{"compound": "CrGeF6", "space_group": "#2", "system": "on the lattice of CuGeF6", "method": "HSE06 hybrid DFT", "magnetic moment [μB per atom]": 0.50}
{"compound": "VPt2S3Se3", "space_group": "#156", "method": "rVV10", "magnetic moment [μB per atom]": 0.13}
{"compound": "MoI3", "space_group": "#12", "method": "LC-ωPBE", "magnetic moment [μB per atom]": 0.00}
{"compound": "Co3IrPt8", "space_group": "#12", "method": "AM05", "magnetic moment [μB per atom]": 0.71}
{"compound": "PtMn", "space_group": "#123", "system": "-0.8% uniaxial strain along [001]", "method": "r2SCAN meta-GGA", "magnetic moment [μB per atom]": 0.00}
{"compound": "gamma′-Co4N", "system": "+1% uniaxial strain along [111]", "method": "DFT (PBEsol)", "magnetic moment [μB per atom]": 1.24}
{"compound": "MgMnSn", "space_group": "P4/nmm", "method": "optPBE-vdW", "magnetic moment [μB per atom]": 0.00}
{"compound": "VPd2Al", "space_group": "#225", "system": "on the lattice of VNi2Al", "method": "r²SCAN+rVV10", "magnetic moment [μB per atom]": 0.54}